{"formula": "amorphous SiO2 on amorphous InGaZnO4", "case": "added N atom (bonded to 1 Si at 1.70 Å, 2 Zn at 1.93 to 2.10 Å and 1 In at 2.12 Å; 0.3 Å into the amorphous InGaZnO4 from the interface) at an O vacancy with 2 N in place of 2 O beside it (charge +5; spin moment 1 μB; 1.4 Å into the amorphous InGaZnO4 from the interface) in a stack", "xc": "r2SCAN ΔSCF on HSE06 geometries", "remark": "atoms' shifts narrowly missed their lab check; one small model of the interface; the mean of any spin-split line; includes a wider rearrangement of the stack; an unsure alignment; atoms move off their sites; the defect has rebonded away from its first site", "N 1s core level to amorphous InGaZnO4 VBM energy separation (calibrated to one measured peak) [eV]": 395.01}
{"formula": "solid Mo(C12H10N3)2(NtBu)2 (C12H10N3 has SMILES c1ccc(N=N[N-]c2ccccc2)cc1)", "case": "molecular solid crystallizing in P21/c, primitive cell containing 4 formula units", "xc": "PBE0-D4//rev-vdW-DF2", "remark": "the same calculation in rev-vdW-DF2 missed its lab check on differences between like compounds", "sublimation energy at 0 K without ZPE [kJ mol⁻¹]": 162.7, "ΔH_sub(298 K) estimated as ΔE_static − 2RT [kJ mol⁻¹]": 157.7, "D4 dispersion contribution to the static sublimation energy [kJ mol⁻¹]": 187.4}
{"formula": "monoclinic HfO2", "sg": "P21/c", "case": "S on O's site next to Si on Hf's site, charge -1, spin 1/2, on the O site with 4 Hf at a mean 2.20 Å, about C1 symmetry, nucleus: O with 3 Hf at 2.08 to 2.15 Å, 2.72 Å from the atom with the most spin", "xc": "DD-PBE0 on HSE06 geometries", "remark": "this charge is never the stable one", "a_iso(¹⁷O) [MHz]": -35.7, "axial component of the ¹⁷O hyperfine tensor, (A∥ − A_iso)/2 [MHz]": -3.19, "electric quadrupole interaction constant eQV_zz/h of O-17 [MHz]": 0.92, "Voronoi spin population of the atom [electrons]": 0.044}
{"formula": "elementary step CH3CH2I* → C2H5* + I* on C2H5-precovered Ru(0001) (4.9 C2H5/nm²)", "case": "simulation cell of 1.02 nm² in the surface plane", "xc": "harmonic transition-state theory on RPBE//rev-vdW-DF2", "remark": "the layer has a lower arrangement that the search missed; the program warned about an electronic state; the search may have missed a lower arrangement of the layer; the reactant is unbound in this method, so this means little", "log10 of the forward rate coefficient in s⁻¹ at 200 °C": 5.8, "log10 of the forward rate coefficient in s⁻¹ at 300 °C": 7.0, "log10 of the forward rate coefficient in s⁻¹ at 400 °C": 7.9}
{"formula": "amorphous phase of In-Ga-Zn-O with 5:1:6 cation stoichiometry", "case": "O atom (bonded to 1 In and 3 Zn; 3.92 Å from the defect) at an O vacancy holding two H (charge +2; as one H on metal and a hydroxyl; the missing O was bonded to 4 Zn; nearest metals Zn at 1.9 Å, Zn at 1.9 Å, Zn at 2.0 Å, Zn at 2.0 Å and Ga at 3.6 Å)", "xc": "r²SCAN", "remark": "such values missed their lab check; a learned potential made the glass", "oxygen-17 quadrupolar coupling C_Q [MHz]": -2.17, "EFG asymmetry parameter η": 0.86}
{"formula": "second transition state in the aqueous cleavage of the Si-O bond of Si(CH3)2-O in the ring Si(CH3)2O(SiH2O) (a cluster model of a low-k organosilicate) by HF", "case": "3 further explicit waters, etchant at 1 mol/L, associative path; at this point: Si-O breaks", "xc": "B3LYP-D4/C-PCM", "remark": "a structure keeps a stray imaginary mode", "internuclear distance of the scissile Si–O bond to the leaving group [angstrom]": 2.216, "absolute value of the imaginary frequency [cm⁻¹]": 145}
{"formula": "Si/Ti-terminated Ti5Si3(0001) with one Si atom 2.6 Å below the surface replaced by W", "xc": "rev-vdW-DF2", "remark": "this method missed its lab check on pure metals", "E_f(W_Si) with respect to solid W and Si [eV]": 2.80}
{"formula": "orthorhombic titanium disilicide", "sg": "#63", "case": "chlorine interstitial, p(HCl) = p(H2) = 1 bar, assuming no compound formation", "xc": "PBEsol on rescaled r2SCAN geometries", "remark": "not checked against measurements", "log10 of the chlorine solubility (atoms per host atom) at 100 °C": -94.2, "log10 of the chlorine solubility (atoms per host atom) at 400 °C": -54.8, "log10 of the chlorine solubility (atoms per host atom) at 800 °C": -36.4}
{"formula": "Si-terminated NiSi2(111) slab with Sc substituted at one Si site 4.6 Å below the surface", "xc": "BEEF-vdW on rescaled rev-vdW-DF2 geometries", "remark": "the same calculation in rev-vdW-DF2 missed its lab check on pure metals", "E_f(Sc_Si) with respect to solid Sc and Si [eV]": -0.59}
{"formula": "trigonal Al3Cu2", "sg": "#164", "case": "randomly located aluminum vacancy defects (V_Al), 6.0 defects per 100 lattice sites, i.e. 10% of the Al sublattice", "xc": "GGA-PBEsol", "typical dNN(Cu–Cu) [angstrom]": 2.68, "typical nearest-neighbor distance from Cu to Al [angstrom]": 2.43, "typical dNN(Al–Al) [angstrom]": 2.76}
{"formula": "BAs:Mg (F-43m, [Mg] = 2.3×10²¹ cm⁻³, 6.25% of the B sublattice)", "case": "periodic dopants in the neutral charge state, lattice vectors of the r2SCAN-relaxed undoped host, spin-orbit effects omitted", "xc": "TASK on r2SCAN geometries", "remark": "the same calculation in HSE06 missed its lab check", "computed Eg(charged) − Eg(neutral) for the undoped host with as many holes in jellium [eV]": 0.039, "hole optical mass in the jellium-doped pure host at equal carrier density [m₀]": 0.343, "bare plasma frequency ωp of the pristine host at equal hole density in a uniform neutralising background [eV]": 3.03}
{"formula": "hexagonal molybdenum monocarbide", "sg": "#187", "case": "cadmium impurity atoms dissolved, chemical potentials bounded by the elemental phases or spontaneous vacancy formation, competing compounds not considered", "xc": "RPBE on r2SCAN geometries", "remark": "the same calculation in r2SCAN missed its lab check; this route is in doubt", "activation energy for C-vacancy-mediated diffusion at equilibrium under Mo-rich conditions, referenced to the most stable site [eV]": 7.05, "activation energy for C-vacancy-mediated diffusion at equilibrium under C-rich conditions, referenced to the most stable site [eV]": 8.15}
{"formula": "hydroxylated (101) face of α-cristobalite SiO2 with 4.9 OH nm⁻² present as single silanols", "case": "band of the Hf-N stretch of N bonded to two C and Hf (mixed with the rock of CH3 bonded to N; symmetric N-C stretch of CH3 bonded to N; the higher in wavenumber of 2 such; one mode per cell) at the reacting site after the step O-H* + HfCp(NMe2)3 → O-Hf(C5H5)(NMe2)2* + HNMe2, lateral cell size 1.6 nm²", "xc": "r2SCAN+rVV10", "remark": "such values missed their lab check in r2SCAN+rVV10; the product may have lower forms", "harmonic frequency ω [cm⁻¹]": 546, "harmonic wavenumber after deuteration (H → D) [cm⁻¹]": 484}
{"formula": "V_O+F near the interface of the Al-doped HfO2/SiO2 stack on Si(001)", "case": "0.5 Å into the amorphous SiO2 from interface 2, the first interface of SiO2 with HfO2", "xc": "HSE06", "remark": "one site in one model; one charge is only metastable; the passivant doesn't stay bonded at the defect; this method missed its lab check", "defect level (0/-1) above EV of silicon [eV]": -1.21}
{"formula": "alpha-Al2O3", "sg": "R-3c", "case": "Y on Al's site next to Zn on Al's site, charge 0, spin 1/2, about C1 symmetry, nucleus: Al with 6 O at 1.84 to 1.98 Å, 1.87 Å from the atom with the most spin", "xc": "DD-PBE0 on HSE06 geometries", "²⁷Al CQ [MHz]": -2.07, "Voronoi spin population of the atom [electrons]": -0.007}
{"formula": "Al(CH3)2 adsorbed on Al-terminated γ-TiAl(110) precovered with 10.2 CH3 per nm²", "case": "simulation cell of 1.37 nm² in the surface plane", "xc": "rev-vdW-DF2", "remark": "the surface itself rearranges; a bond is so stretched that an adsorbate may be little more than its pieces; the layer rearranges into a higher form than its reference, and a lower one may exist; an adsorbed state may be short-lived; the layer has a lower arrangement that the search missed; may include a further rebuilding of the surface", "adsorbate net charge from Bader charge analysis [e]": -0.50, "adsorbate-induced work function change [eV]": -0.15, "highest harmonic vibrational frequency of the adsorbate [cm⁻¹]": 3042}